Compound  Symmetry  Case  Method  Remark  Result
(10-10) Sc3RhCu2 surface  P-3m1  11.8 Å film  GGA-PBEsol  -  near-Fermi-level density of states (DOS, window half-width ≈ 0.2 eV) 0.753 states/eV per atom
AgMnO2  C2/m  -  GGA-PBEsol  not the ground state  near-Fermi-level density of states (DOS, window half-width ≈ 0.2 eV) 0.185 states/eV per atom; mean Fermi velocity ⟨vF⟩ 2.181 10⁵ m/s; DOS spin polarization near EF 18.95 %; maximum local spin moment 3.309 μB